DFT results

- CuRb₂Br₂Cl₂ (space group Cmce), (001) slab, top layer Cl, then Rb₂CuBr₂: r2SCAN+rVV10 surface energy 0.2 J/m²
- Pu-Rh compound PuRh₂ (space group Fd3̄m), (110) slab, top layer half a plane of PuRh, then Rh, PuRh, Rh, PuRh, Rh, PuRh and Rh: r²SCAN surface energy 1.8 J/m²